| formula | space group | system | method | remark | result |
|---|---|---|---|---|---|
| triclinic InClBr2 | P1 | tellurium atom occupying a chlorine lattice site (TeCl) (site 2 of 2), substitution level 1/8 | B1WC | - | calculated energy of the lowest unoccupied state relative to the highest occupied state 1.714 eV; net spin magnetization integrated over the cell 1 Bohr magnetons; highest spin magnetic moment among all atomic sites 0.621 Bohr magnetons |
| trigonal Mo3TiS2Te6 | P3m1 | bismuth atom occupying a tellurium lattice site (BiTe) (site 1 of 6), substitution level 1/24 | OFR2 | doubtful: it includes the strain energy of another functional's geometry | ΔE_sub 0.9 eV |
| Rb2CaZn2Se4 | C2/m | - | GGA-PBEsol | - | arithmetic mean of the Voigt and Reuss shear moduli 16.99 GPa; Hill-averaged Young's modulus 42.37 GPa; Poisson's ratio (Voigt–Reuss–Hill average) 0.247; v_L (polycrystal) 3.365 km s⁻¹; S-wave velocity of the polycrystalline material 1.952 km s⁻¹ |
| triclinic Zn3Mg2S2O3 | P1 | - | HSE | - | mean interatomic distance between sulfur and its 4 nearest neighbouring atoms 2.355 Å |